{"formula": "tetragonal silver cadmium gallium telluride (AgCd2GaTe4)", "sg": "#121", "case": "+1% biaxial strain in the (001) plane, other dimensions held", "xc": "DD-r2SCANH", "calculated Eg (direct) [eV]": 1.454}
{"formula": "rhombohedral Mg2Cd5STe6", "sg": "#160", "case": "+2.4% biaxial strain in the (0001) plane", "xc": "GW (G0W0 from r2SCAN)", "calculated Eg (direct) [eV]": 1.334}
{"formula": "tetragonal rubidium sodium calcium phosphide (RbNaCa2P2)", "sg": "#99", "xc": "hybrid DFT (HSE06)", "calculated Eg (direct) [eV]": 1.855}
{"formula": "BF2", "sg": "P21/c", "xc": "HSE06+D3", "calculated Eg (direct) [eV]": 6.837}